DFT results

* LiScSe2 [P3m1]: HSE06 calculated direct band gap 3.12 eV
* CeThO4 [R-3m]: HSE06 calculated direct band gap 3.61 eV
* monoclinic mercury(I) molybdate (Hg2MoO4) [P2/c]: r2SCAN calculated direct band gap 2.73 eV
* monoclinic Te3O5F2 [P21]: HSE06 calculated direct band gap 4.43 eV, calculated Eg (with SOC) 4.18 eV
* triclinic Sn2(BF4)BrF2 [P1]: r2SCAN+rVV10 calculated direct band gap 4.29 eV
* tetragonal TlPb2Te2Br [I4/mmm]: HSE06 calculated direct band gap 1.67 eV
* orthorhombic SnICl [Pnma]: HSE06+D3 calculated direct band gap 3.11 eV, theoretical density 5.22 g cm⁻³, decomposition energy ΔEd (compound minus competing phases) -19 meV per atom
* orthorhombic Ra3SiO [Pnma]: r2SCAN+rVV10 calculated direct band gap 0.55 eV